Calculated properties

According to a learned potential (on structures that it relaxed and DFT didn't), pyrochlore Nd2Zr2O7 (ion: Cu, by: interstitial, directions: 1) has a ML-potential diffusion barrier for interstitial copper along the most favourable path of 1.256 eV. According to a learned potential (on structures that it relaxed and DFT didn't), Cs3LaV2O8 [P-3m1] (ion: Cu, by: interstitial, directions: 1) has a ML-potential diffusion barrier for interstitial copper along the most favourable path of 0.958 eV. At the a learned potential (on structures that it relaxed and DFT didn't) level, ScVMoO7 [P-1] (ion: Cu, by: interstitial, directions: 1) shows a ML-potential diffusion barrier for interstitial copper along the most favourable path of 0.701 eV. At the a learned potential (on structures that it relaxed and DFT didn't) level, rhombohedral Mg3MoO6 [R-3, #148] (ion: Cu, by: interstitial, directions: 1) shows a ML-potential diffusion barrier for interstitial copper along the most favourable path of 0.665 eV. At the a learned potential (on structures that it relaxed and DFT didn't) level, orthorhombic SrVO3Cl [Pnma, #62] (ion: Cu, by: interstitial, directions: 1) shows a ML-potential diffusion barrier for interstitial copper along the most favourable path of 0.274 eV. At the a learned potential (on structures that it relaxed and DFT didn't) level, monoclinic NdNiB5O10 [P21/c, #14] (ion: Cu, by: interstitial, directions: 1) shows a ML-potential diffusion barrier for interstitial copper along the most favourable path of 1.017 eV. According to a learned potential (on structures that it relaxed and DFT didn't), tetragonal V2SiO5 [I41/amd, #141] (ion: Cu, by: interstitial, directions: 1) has a ML-potential diffusion barrier for interstitial copper along the most favourable path of 1.303 eV. According to a learned potential (on structures that it relaxed and DFT didn't), orthorhombic YFeO3 [Pnma, #62] (ion: Cu, by: interstitial, directions: 1) has a ML-potential diffusion barrier for interstitial copper along the most favourable path of 0.565 eV. At the a learned potential (on structures that it relaxed and DFT didn't) level, double perovskite La2FeCrO6 [P21/c, #14] (ion: Cu, by: interstitial, directions: 1) shows a ML-potential diffusion barrier for interstitial copper along the most favourable path of 0.65 eV.